First-principles data

Formula & Space group & System & Functional & Remark & Result & measured \\
\hline
Al2Cu & C2/m & +1% biaxial strain in the (001) plane, other dimensions held & DFT-PBE & - & theoretical energy gap 0.00 eV & unstrained Al2Cu (Al2Cu type, I4/mcm): band gap 0 eV (a metal, no gap) \\
Ga3SSeTe & - & two-dimensional crystal & DFT (r2SCAN) & - & conduction band minimum below the vacuum level 3.70 eV & - \\
CdHf4Pd & #12 & -3% strain applied along the [010] axis & SevenNet-l3i5 (machine-learned potential) & - & atomic volume 20.7 Å³ per atom & - \\
BaO6SrTa2 & #38 & +2.4% strain applied along the [100] axis & DFT-PBEsol & doubtful: it includes the strain energy of another functional's geometry & elastic strain energy 9.430 meV per atom & - \\
MgNi2Zn & #225 & - & PET-OMat-S (machine-learned potential) & - & atomic volume 12.8 Å³ per atom & - \\
Co3Pd & #12 & under biaxial strain of -1.5% in the (001) plane & DFT-PBEsol & - & atomic volume 11.3 Å³ per atom & - \\
BST 50/50 & #38 & under biaxial strain of +2.4% in the (001) plane & hybrid DFT (HSE06) & - & theoretical energy gap 3.50 eV & Ba0.5Sr0.5TiO3 (alloy, Pm-3m): optical gap 3.2 eV (film, spin-coated at 8000 rpm on Si, annealed at 850 C, Tauc plot from reflectance) \\
GaInSb2 & #156 & - & PET-OMAD-S (machine-learned potential) & - & heat of formation -0.08 eV atom⁻¹ & - \\
In5P2As3 & R3m & -0.75% biaxial strain in the (11-20) plane & PET-OMAD-S (machine-learned potential) & - & elastic strain energy 1.074 meV per atom; avg. in-plane stress (+ = tension) -0.840 GPa & - \\
Hf4VC5 & R-3m & - & DFT-PBE & - & mean density of states in a window of roughly ±0.2 eV centred on EF 0.283 states/eV per atom & - \\
AgH4SbO4 & P2/m & - & MACE-MPA-0+D3(BJ) (machine-learned potential) & - & compression modulus 43 GPa & - \\
CoNiAl2 & P4/mmm & +3% biaxial strain in the (001) plane, other dimensions held & DFT-PBEsol & - & mean density of states in a window of roughly ±0.2 eV centred on EF 0.506 states/eV per atom; average Fermi velocity 4.538 10⁵ m/s; spin polarization ratio near the Fermi energy 12.88 %; largest atomic spin magnetic moment 0.500 μB; avg. in-plane stress (+ = tension) 8.916 GPa & - \\